First-principles data

Within r²SCAN+rVV10, the reaction AlMe2Cl → AlMeCl* + Me* (dissociative adsorption) on bare monoclinic HfO2(-111) (1.31 nm² cell) (remark: other bonds change too) is found to have a length of the new Al-O bond in the product of 1.78 Å and a length of the new C-Hf bond in the product of 2.25 Å. Within HSE06 on r²SCAN geometries, an O atom (bonded to 1 In and 3 Zn; 3.94 Å from the defect) at an O vacancy (charge +2; the missing O was bonded to 2 In and 2 Zn; nearest metals Zn at 2.3 Å, Zn at 2.4 Å, In at 2.4 Å, In at 2.7 Å and Zn at 2.9 Å) in non-crystalline In-Zn oxide of metal composition In:Zn = 1:5 (remark: such values missed their lab check; a learned potential made the glass) is found to have a quadrupole coupling C_Q of ¹⁷O of -3.55 MHz. An O atom (bonded to 2 In and 1 Zn; 3.49 Å from the defect) at an O vacancy (charge 0; the missing O was bonded to 2 In and 1 Ga; nearest metals Zn at 1.5 Å, Ga at 1.8 Å, In at 2.2 Å, In at 2.4 Å and In at 3.7 Å) in amorphous mixed oxide of indium, gallium and zinc in the atomic proportions 1:2:1 was studied in r2SCAN meta-GGA (remark: not checked against measurements; a learned potential made the glass; with the core hole its sign may differ), where its initial-state O 1s binding-energy shift (relative to its element's mean in the defect-free film) equals -0.35 eV and its initial-state O 1s binding-energy shift (relative to the same atom without the defect) equals 0.24 eV. H₂O₂/HF oxidation of the Ge-Ge bond in Ge(GeH₃)₂(OH)-GeH₃, a cluster model of germanium, in water (single-step oxidation, alternative to the lowest path found, 3 added explicit waters, 1 M preassembled etchant) was studied in PBE0-D3(BJ)/SMD//B3LYP-D4 (remark: this method missed its lab check; ωB97M-V's barriers for Ge and SiGe are far above those from measured etch rates), where its Gibbs energy barrier at 25 °C (largest rise from the reactants or any minimum reached first) equals 122.1 kJ/mol.